DFT results

Calculations on NdAl3C3 (R3m) with the study of doping limits (r²SCAN+rVV10, against HSE06's band edges) yield an E_F − E_V at the p-type doping limit of 0.64 eV and a CBM energy minus n-type Fermi-level pinning energy of -1.04 eV.